DFT results

Within DFT-HSE06, Al12As9Sb2P (Pm) (remark: doubtful: it includes the strain energy of another functional's geometry) is found to have an excess enthalpy over a mechanical mixture of Pmm2 Al4As3Sb and Pmm2 Al4As3P of 4.030 meV/atom.